First-principles data

Hf on Au's site at the 1/2⟨110⟩ 60° dislocation in Au in Fm-3m (Burgers vector 1/2⟨110⟩, line along ⟨110⟩, glide plane (111), one defect per 8.7 Å of line) was studied in DFT (PBEsol), where its nearest-neighbor distance of Hf at the dislocation core equals 2.82 Å, its Löwdin atomic charge of Hf at the dislocation core equals -0.13 e, its separation between the most favourable binding site and the centre of the dislocation core equals 3.0 Å and its ΔV/V (Voronoi) of its most favorable site in the clean core equals 3.0 %.